At the r²SCAN shifted to the HSE06 gap level, CaAlAsO (P63mc) shows a direct absorption onset at α = 1 μm⁻¹ of 3.76 eV, a calculated absorption onset relative to the band gap of 0.91 eV, a direct absorption onset at α = 10 μm⁻¹ of 4.06 eV, a direct-transition absorption coefficient α(589 nm) of 0.00 per μm and a η_max of an ideal 0.5 μm thick solar cell (direct transitions only) of 0.8 %.